Crystal  Space group  Method  Remark  E_mix (ref. InAlS₂ and InAlSe₂, both Pnma) [meV per atom]
ordered In₀.₅Al₀.₅Se₀.₃₇₅S₀.₆₂₅  Pm  LAK  doubtful: it includes the strain energy of another functional's geometry  11.46